Crystal  Symmetry  Functional  Remark  Result
RbCaFe₂Cl₈  C2/m, No. 12  r²SCAN  -  average spin moment m_s per Fe site including the moments it induces 4.49 Bohr magnetons
AuCrGeSe3  Cmcm  r²SCAN  -  average spin moment m_s per Cr site including the moments it induces 3 Bohr magnetons
Ra₂ZnReO₆  Fm3̄m, No. 225  r²SCAN  -  average spin moment m_s per Re site including the moments it induces 0.99 Bohr magnetons
Tl₂CdCoF₆  P2/m, No. 10  r²SCAN+U  -  average spin moment m_s per Co site including the moments it induces 3 Bohr magnetons
brownmillerite Ca₂MnFeO₅  -  r²SCAN  -  average spin moment m_s per Mn site including the moments it induces 3.76 Bohr magnetons; average spin moment m_s per Fe site including the moments it induces 4.71 Bohr magnetons
VTeF2  P2/c  r²SCAN  -  average spin moment m_s per V site including the moments it induces 2.89 Bohr magnetons
Mg₂Ru₂Ga  P4/mbm, No. 127  r²SCAN  -  average spin moment m_s per Ru site including the moments it induces 0.75 Bohr magnetons
RuPd₄  I4/m, No. 87  r²SCAN  With all its spins parallel, the crystal lies 14 meV per spin above this order in r2SCAN, which is far less than in the model. So its spins don't follow the model, and none of these values can be relied on  average spin moment m_s per Ru site including the moments it induces 3.19 Bohr magnetons